First-principles data

ordered BiBr$_{1.5}$Cl$_{1.5}$, 2D form by DFT (PBEsol) (remark: doubtful: the cell and its end members may not have kept one structure) => mixing energy relative to isostructural BiBr$_3$ and BiCl$_3$ sheets 0.922 meV atom⁻¹